Computed values

At the HSE06 on r2SCAN geometries level, an O atom (bonded to 1 In, 1 Ga and 2 Zn at 1.86 to 2.20 Å) in amorphous InGaZnO₄ with a low mass density of 5.53 g cm⁻³ (sample 2, generated by quenching, no defect introduced) (remark: such values missed their lab check; a learned potential made the glass) shows a ¹⁷O QCC (C_Q) of 3.96 MHz.
According to DFT-PBEsol, the Zrᵢ defect in zirconium disilicide (ZrSi₂) (space group Cmcm) (remark: not checked against measurements) has an E_f,eff (300 °C, stoichiometric composition) of 6.26 eV and a binding energy (positive = bound) for Zr on Si's site and Si interstitial of 0.66 eV.
According to rev-vdW-DF2, the reaction Ru(acac)* + O* → Ru(CH3C(O)CHC(CH2)O)* + OH* on Ru(10-11) (acac: acetylacetonate) (remark: the barrier may be too low, as DFT didn't follow the whole path) has a length of the breaking C-H bond in the transition state of 1.52 Å, a H-O bond length in the transition state (forming bond) of 1.13 Å, a transition-state imaginary-mode wavenumber with immobile slab atoms, sign dropped of 635 cm-1, a net charge on the adsorbate at the saddle point (Bader partitioning) of -1.23 e and a ZPE(TS) − ZPE(reactant state) of -0.12 eV.
According to r2SCAN on r2SCAN+rVV10 geometries, an N atom (bonded to O and Co, and to Ni and Al of the surface) of intact adsorbed Co(CO)3(NO) on bare, unpassivated (110) NiAl (surface concentration Γ = 1.08 nm⁻²) has a Bader effective charge of nitrogen in the ground state of -0.80 e, an atoms-in-molecules (AIM) charge on N with the core vacancy present and its charge counted of -0.84 e and a ΔN_Bader of the adsorbate (core-hole state minus ground state, overestimates charge transfer) of 0.86.
According to PBE0-D3(BJ)//ωB97X-D3(BJ), gaseous MoCp(CO) (name: carbonyl(cyclopentadienyl)molybdenum) (remark: a ground state's spin is unsure) has an ionisation energy (vertical) of 6.58 eV and an IE_ad of 6.41 eV.
At the DFT (r2SCAN) level, a nearest-neighbor C_{Si}–Mg_{Si} pair in β-trisilicon tetranitride (space group P6₃/m) (charge -2, C1 symmetry, local vibrational mode: the 2nd highest of 3 found about its light atoms) (remark: further local modes may be missing) shows a harmonic wavenumber of 1197 cm-1 and a vibrational frequency in the harmonic approximation with the defect's C labelled as ¹³C rather than ¹²C of 1190 cm-1.
According to scalar-relativistic PBE0, the Co–Sb pair (neutral atoms, isolated) (lowest state found, referenced to the free atoms) (remark: not checked against measurements) has an interatomic potential energy U(r) at r = 2.2 Å of -1.350 eV.
At the PBEsol (partly with r2SCAN force constants) + T-matrix and Boltzmann transport level, Si on B's site in zinc-blende BP (space group F-43m) (charge +1, no free-carrier scattering, 1e20 defects/cm³) (remark: the same calculation in r2SCAN missed its lab check on dopants that give free carriers) shows a lattice thermal conductivity κ_L at 300 K in the mass-only approximation for defect scattering of 364 W/m·K and a LTC at 300 K with the defect modelled solely by changes in interatomic force constants of 356 W/m·K.
At the scalar-relativistic Hartree-Fock level, the Ni–Pb pair (neutral atoms, isolated) (lowest state found, referenced to the free atoms) (remark: not checked against measurements; lacks spin-orbit coupling, which matters here) shows an interatomic potential energy U(r) at r = 1.6 Å of 15.76 eV, an interatomic potential energy U(r) at r = 1.8 Å of 7.173 eV, an interatomic potential energy U(r) at r = 2 Å of 3.227 eV and an interatomic potential energy U(r) at r = 2.2 Å of 1.161 eV.
At the ωB97M-V/SMD//B3LYP-D4 level, the aqueous reaction HBr + In(OH)2(AsH2)(H2O) → AsH3 + InBr(OH)2(H2O) (undissociated molecules at 1 mol/L in pure water, no explicit solvent) (remark: checked against only a few measurements) shows a free-energy change ΔG from reactants to products at 25 °C of -63.1 kJ/mol and a ΔE_rxn (electronic) of -60.9 kJ/mol.
At the DFT (LDA) level, an antiparallel bilayer of PtSe2 in AbC AcB stacking (sites lettered from the bottom, anions in capitals, doped by two symmetric gates, carriers at 300 K, atoms held fixed) (remark: not checked against measurements) shows a share of the doped holes in layer 1 from the bottom at p_2D = 3×10¹³ cm⁻² of 0.52, a share of the doped holes in layer 2 from the bottom at p_2D = 3×10¹³ cm⁻² of 0.48, a share of the doped holes in layer 1 from the bottom at p_2D = 1×10¹³ cm⁻² of 0.52, a share of the doped holes in layer 2 from the bottom at p_2D = 1×10¹³ cm⁻² of 0.48, a share of the doped holes in layer 1 from the bottom at p_2D = 0.3×10¹³ cm⁻² of 0.52 and a share of the doped holes in layer 2 from the bottom at p_2D = 0.3×10¹³ cm⁻² of 0.48.
At the r2SCAN-D4/SMD//B3LYP-D4 level, the aqueous cleavage of the Si-O bond of Si(NH2)2(OH)-OSiH3 (a cluster model of silicon oxynitride) by HF with H3O⁺ (3 further explicit waters, etchant at 1 mol/L, its parts already together, associative path) (remark: this method missed its lab check; in ωB97M-V/SMD it lies below a neighboring minimum, so is no barrier from that side) shows a Gibbs free energy change at 25 °C from the separated reactants to transition state 4 (in which 2 H transfers occur) of -92.2 kJ/mol and a ΔG‡ of TS5 measured from the separated reactants (H-transfer step, 25 °C) of -89.6 kJ/mol.
According to ωB97M-V//ωB97X-D3(BJ), the homogeneous gas-phase protolytic reaction between SiH₃N(CH₃)₂ and HI producing SiH₃I and HN(CH₃)₂ (remark: this method missed its lab check on activation energies) has a singlet TS enthalpy at 298 K with respect to the isolated reactants (step 2 of 2) of -19.5 kJ/mol.
At the harmonic transition-state theory on RPBE//rev-vdW-DF2 level, the reaction Mo(N(CH3)2)2* + H* → Mo(N(CH3)2)* + HN(CH3)2* on Mo(111) shows a log10 k_b (s⁻¹ per site, unit coverages) at 300 °C of 6.6.
According to RPBE-D3//r2SCAN+rVV10, AlMe2Cl adsorbed on α-cristobalite SiO2(101) with 4.9 Si-H per nm² (associative (non-dissociative) adsorption at 0.61 nm⁻²) (remark: not checked against measurements) has a binding energy relative to ½ (Me2AlCl)2 in the gas phase (negative = more stable than the free molecule) of 0.04 eV.
At the HSE06 ΔSCF on r2SCAN+rVV10 geometries level, a surface Hf atom (bonded to 6 O and Cl; 2.9 Å below the surface's top heavy atom; one of 3 alike) of chlorinated monoclinic HfO2(-111), with 2.3 terminal Cl and 6.9 bridging Cl per nm² (remark: its lab check passed, but had no case like this; less sure for a transition metal in a compound) shows a XPS chemical shift of Hf 4f7/2 from the substrate component of 0.22 eV.